Formula	Symmetry	Case	Functional	Remark	Result
neutral N atom interacting with a neutral Tl atom in vacuum	-	positive sign corresponds to δ+ on Tl, lowest electronic state obtained	scalar-relativistic r²SCAN	-	dipole moment (0.5 Å apart) -2.07 D; dipole moment (0.6 Å apart) -1.56 D; dipole moment (0.7 Å apart) -1.53 D; dipole moment (0.8 Å apart) -1.31 D; dipole moment (0.9 Å apart) -0.75 D; dipole moment (1 Å apart) 0.04 D
HfO$_{4}$Zr	P$\bar{1}$	$\mathrm{W_{Zr}}$ defect, ordered phase of the alloy	DFT-r2SCAN	the spin is unsure	local moment on the W atom (charge -1, in its PAW sphere) 0.97 μB
O$_{6}$Pb$_{2}$TiZr	R3m	$\mathrm{Ru_{Pb}}$ defect, 3a site, CN = 9 (O), d$_{avg}$ = 2.77 Å	DD-RSH-CAM	this charge state isn't settled	distance from the Ru atom to its nearest neighbour, O (charge 0) 2.02 Å; displacement of the Ru atom from the lattice site (charge 0) 1.35 Å; distance from the Ru atom to its nearest neighbour, O (charge -1) 2.05 Å; displacement of the Ru atom from the lattice site (charge -1) 1.52 Å; distance from the Ru atom to its nearest neighbour, O (charge -2) 2.11 Å; displacement of the Ru atom from the lattice site (charge -2) 2.07 Å
gas-phase reaction SiH2(NMe2)2 + HF → SiH2F(NMe2) + HNMe2	-	-	ωB97M(2)//PBE0-D3(BJ)	not checked against measurements; the barrier from the reactants' complex may be much higher	activation enthalpy at 298 K (one step, from separated reactants) 3.0 kJ/mol
H$_{2}$O* on Ir(111)	-	-	RPBE//rev-vdW-DF2	the same calculation in rev-vdW-DF2 missed its lab check	adsorption energy (negative if bound) -0.08 eV
Pt(MeCp)Me3 adsorbed on hydroxylated anatase TiO2(001), with 4.7 terminal OH per nm²	-	non-dissociative adsorption, θ = 0.78 nm⁻²	rev-vdW-DF2//r²SCAN+rVV10	not checked against measurements; the real surface's reconstruction is left out	adsorption energy (negative if bound) -0.65 eV
gas-phase dissociative electron attachment e⁻ + c-C6H12 → C6H11 (SMILES [CH]1CCCCC1) + H⁻	-	parent molecule: cyclohexane	ωB97M-V//ωB97X-D3(BJ)	not checked against measurements	thermochemical threshold energy at 0 K 3.41 eV
MeSH adsorbed on hydroxylated α-Al2O3(0001), with 15.3 bridging OH per nm²	-	non-dissociative adsorption, θ = 0.73 nm⁻²	r²SCAN+rVV10	-	net Bader charge on the adsorbate -0.01 e; vacuum level shift on adsorption 0.26 eV
elementary step C2* → 2C* on CoSi(100) terminated by both Co and Si	-	-	harmonic transition-state theory on RPBE//rev-vdW-DF2	the surface itself rearranges	log10 of the forward rate constant in s⁻¹ (200 °C) -13.2; log10 of the forward rate constant in s⁻¹ (300 °C) -8.6; log10 of the forward rate constant in s⁻¹ (400 °C) -5.4; log10 of the backward rate constant in s⁻¹ (300 °C, per site at unit coverages) 5.9
reaction Ir(acac)* → Ir(CH3C(O)CHC(CH2)O)* + H* on Al/Ir-terminated IrAl(110)	-	acac: acetylacetonate	harmonic transition-state theory on optB88-vdW//rev-vdW-DF2	the same calculation in rev-vdW-DF2 missed its lab check on barriers	log10 of the forward rate constant in s⁻¹ (200 °C) 5.6; log10 of the forward rate constant in s⁻¹ (300 °C) 6.9; log10 of the forward rate constant in s⁻¹ (400 °C) 7.7; log10 of the backward rate constant in s⁻¹ (300 °C, per site at unit coverages) 2.7
H_i in a-In-Ga-Zn-O (In:Ga:Zn = 1:1:2)	-	N = 162 atoms, sample 1, E$_{F}$ − E$_{CBM}$ = 0, with respect to ½H$_{2}$	HSE06 (relaxed in HSE06)	a learned potential made the glass; not checked against measurements	formation energy at the most stable site (charge +1) -0.82 eV; formation energy at the most stable site (charge -1, counting only the hydride at -1) 0.58 eV
4H-CSi	-	$\mathrm{Cu_{Si}}$ defect, Si(h) site, total magnetization 2 μ_B (q = +1) and 3 μ_B (q = 0)	DD-r²SCAN	the spin is unsure; such values missed their lab check	vertical emission energy if radiative (electron capture at charge +1) 3.12 eV; vertical photoionization energy (hole release from charge +1) 0.39 eV